Crystal & Case & Theory & Remark & O-O bond length [Å] & Highest harmonic wavenumber of the defect's atoms, with the host held [cm-1] & Mean Bader charge of that O [e] \\
\hline
interstitially incorporated O$_{2}$ molecule in underdense amorphous InGaZnO$_{4}$ (density 5.24 g cm⁻³) & charge 0, as a triplet O2 molecule, with O bonded to no metal, and O bonded to no metal & r2SCAN meta-GGA & a learned potential made the glass & 1.207 & 1602 & -0.02 \\